DFT results

gas-phase dissociative ionization e⁻ + AlMe2(OiPr) → AlMe(OiPr)⁺ + CH3 + 2 e⁻ by B2GP-PLYP-D3(BJ)//ωB97X-D3(BJ) (remark: not checked against measurements) → thermochemical threshold at 0 K 9.65 eV
the gas-phase dissociative electron attachment e⁻ + TiCp(NH2)3 → TiCp(NH2)2 + NH2⁻ by B2GP-PLYP-D3(BJ)//ωB97X-D3(BJ) (remark: not checked against measurements) → thermochemical threshold at 0 K 2.67 eV
gas-phase ion-pair formation e⁻ + TaMeCl2 → TaCl2⁺ + CH3⁻ + e⁻ by CCSD(T)//ωB97X-D3(BJ) (remark: not checked against measurements; a ground state's spin is unsure) → thermochemical threshold at 0 K 10.73 eV
gas-phase dissociative electron attachment e⁻ + AlCl(OiPr) → AlCl⁻ + OiPr by r2SCAN-D4//ωB97X-D3(BJ) (remark: not checked against measurements) → thermochemical threshold at 0 K 2.69 eV
dissociative attachment of a free electron to MoOClBr (gas phase, products MoOBr⁻ and Cl) by r2SCAN-D4//ωB97X-D3(BJ) (remark: not checked against measurements; a ground state's spin is unsure) → thermochemical threshold at 0 K 3.16 eV
the gas-phase dissociative electron attachment e⁻ + CH2OMe → CH3OCH⁻ + H, parent molecule: methoxymethyl radical by ωB97M-V//ωB97X-D3(BJ) (remark: not checked against measurements) → thermochemical threshold at 0 K 3.73 eV
process e⁻ + Ni(NH2)2 → Ni(NH2)⁻ + NH2 (DEA, gas phase) by PBE0-D3(BJ)//ωB97X-D3(BJ) (remark: not checked against measurements; a ground state's spin is unsure) → thermochemical threshold at 0 K 2.55 eV
the gas-phase dissociative electron attachment e⁻ + LaCp3 → LaCp2 + Cp⁻ by PBE0-D3(BJ)//ωB97X-D3(BJ) (remark: not checked against measurements) → thermochemical threshold at 0 K 2.36 eV
electron-induced ion-pair dissociation of gaseous IrF3(NH2) into NH2⁺ and IrF3⁻ by r2SCAN-D4//ωB97X-D3(BJ) (remark: not checked against measurements; a ground state's spin is unsure) → thermochemical threshold at 0 K 11.67 eV
gas-phase dissociative ionization e⁻ + SiH3(NMe2) → SiH3 + NMe2⁺ + 2 e⁻ by r2SCAN-D4//ωB97X-D3(BJ) (remark: not checked against measurements; a ground state's spin is unsure; the ion is taken intact, though it has a lower isomer) → thermochemical threshold at 0 K 12.05 eV
gas-phase DEA reaction HfF(OH)2 + e⁻ → Hf(OH)2 + F⁻ by r2SCAN-D4//ωB97X-D3(BJ) (remark: not checked against measurements) → thermochemical threshold at 0 K 3.90 eV
gas-phase EI fragmentation ZrF2(OH) + e⁻ → [ZrF(OH)]⁺ + F + 2e⁻ by CCSD(T)//ωB97X-D3(BJ) (remark: not checked against measurements) → thermochemical threshold at 0 K 13.68 eV
CoF + Cl⁺ + 2e⁻ channel in the electron ionization of gas-phase CoFCl by B2GP-PLYP-D3(BJ)//ωB97X-D3(BJ) (remark: not checked against measurements; a ground state's spin is unsure) → thermochemical threshold at 0 K 17.35 eV
gas-phase dissociative electron attachment e⁻ + SiCl3(OPh) → SiCl2(OPh) + Cl⁻ by B2GP-PLYP-D3(BJ)//ωB97X-D3(BJ) (remark: not checked against measurements) → thermochemical threshold at 0 K 1.24 eV
gas-phase DEA reaction ScOCl + e⁻ → ScCl + O⁻ by ωB97M-V//ωB97X-D3(BJ) (remark: not checked against measurements; a ground state's spin is unsure; spin-contaminated) → thermochemical threshold at 0 K 5.43 eV
process e⁻ + Mo(CO)4(PH3) → Mo(CO)3(PH3)⁻ + CO (DEA, gas phase) by B2GP-PLYP-D3(BJ)//ωB97X-D3(BJ) (remark: not checked against measurements) → thermochemical threshold at 0 K 0.46 eV